Simulation summary

According to PBEsol, monoclinic gallium aluminum arsenide (Ga$_{2}$AlAs$_{3}$) (#8) has a harmonic average of the effective mass of holes over crystal directions of 0.139 m₀ and an energy difference ΔE with respect to the Cmc21 arrangement having 33% dissimilar-atom pairs of 0.586 meV per atom.